Calculated properties

crystal, symmetry, system, method, "calculated direct gap Eg,dir [eV]", measured
ordered AgCl0.5Br0.5, R-3m, (0001) in-plane biaxial strain of -3%, PBE0@PBE, 2.821, -
Al6 S1 Se5, Cm, -, HSE06@PBE, 2.241, -
ordered Hf0.5Ti0.5O2, R-3m, lattice fixed to that of HfZrO4, GGA-PBE, 1.619, -
C, Fd-3m, -, GW (G0W0@PBE), 7.438, "smallest direct gap = 7.4 eV (diamond, 298 K)"
sinoite (Si2N2O), -, (001) in-plane biaxial strain of -2.4%, GGA-PBE, 5.243, -
2H-LiNbS2, P6_3/mmc, pressurized to 4 GPa, HSE06@PBE, 2.052, -
Hf1 O4 Si1, P-3m1, -, mBJ, 6.783, -
wurtzite SiGe, P63mc, -, GGA-PBEsol, 0.382, -
α-rhombohedral B, -, +2.4% [1-100]/[0001] shear strain, GW (G0W0@PBE), 2.252, "B (amorphous): smallest direct gap = 2.08 eV (298 K, onset of direct absorption, tentative assignment, 0.37 um film, optical absorption)"
tetragonal WO3, P4/ncc, pressurized to 8 GPa, vdW-DF-C09, 1.289, "WO3 (P21/c) at ambient pressure: smallest direct gap = 3.5 eV (direct optical gap, photoelectrochemical)"
Hf1 O3 Zn1, R32, under uniaxial strain of +1.5% in the [0001] direction, HSE06, 5.433, -
Al1 As2 Ga2 P1, I-4m2, under uniaxial strain of +0.75% in the [100] direction, PBE0@PBE, 2.701, -
Al1 As1 Ga3 P3, R3m, (11-20) in-plane biaxial strain of -3%, PW91, 1.227, -
Au6 Cs4 S5, P31m, under uniaxial strain of -1.5% in the [11-20] direction, HSE06@PBE, 3.154, -
ordered GeS0.5Se0.5, -, "freestanding sheet, biaxial strain ε∥ = +2%", HSE06@PBE, 2.237, -
In1 N6 Sc2 Y3, P2/m, under uniaxial strain of -0.75% in the [100] direction, GGA-PBEsol, 0.447, -